## Cd$_3$Se$_2$Te (Fdd2, No. 43), (010)-oriented surface, slab thickness = 13.2 Å
r2SCAN+D3(BJ)-ATM+SOC results
remark: doubtful: it includes the strain energy of another functional's geometry
E$_{surf}$: 0.39 J/m^2

## Hf$_2$FePtSb$_2$ (I$\bar{4}$2d, No. 122), (110)-oriented surface, slab thickness = 10.9 Å
LDA+U results
remark: doubtful: it includes the strain energy of another functional's geometry
E$_{surf}$: 1.94 J/m^2

## RuCrO4 (Cmmm), (010) surface, 9.6 Å film
PBEsol results
remark: doubtful
E$_{surf}$: 0.99 J/m^2

## PbCl2-type EuCl$_2$, (010)-oriented surface, slab thickness = 4.4 Å
r2SCAN results
E$_{surf}$: 0.14 J/m^2

## BaLaAgS$_3$ (P2$_1$/m, No. 11), (010)-oriented surface, slab thickness = 4.2 Å
PBEsol results
E$_{surf}$: 0.51 J/m^2

## Zr$_4$TiZn (P4/mmm, No. 123), (110)-oriented surface, slab thickness = 8.7 Å
PBEsol results
E$_{surf}$: 1.67 J/m^2

## SrRuRhP$_2$ (I$\bar{4}$m2, No. 119), (100)-oriented surface, slab thickness = 5.9 Å
r2SCAN results
E$_{surf}$: 1.54 J/m^2

## LaRhIn$_2$ (Cmcm, No. 63), (001)-oriented surface, slab thickness = 4.0 Å
HISS results
remark: doubtful: it includes the strain energy of another functional's geometry
E$_{surf}$: 1.34 J/m^2

## TiTaWAl (P4mm), (110) surface, 11.5 Å film
PET-OMAD-S (machine-learned potential) results
E$_{surf}$: 2.43 J/m^2

## ScSbTe (I4/mmm, No. 139), (100)-oriented surface, slab thickness = 6.2 Å
r2SCAN results
E$_{surf}$: 0.74 J/m^2

## EuGa (C2/m, No. 12), (001)-oriented surface, slab thickness = 5.2 Å
PBEsol results
E$_{surf}$: 0.76 J/m^2

## Co4PdNi (Amm2), (010) surface, 3.8 Å film
EAM (force field) results
E$_{surf}$: 2.11 J/m^2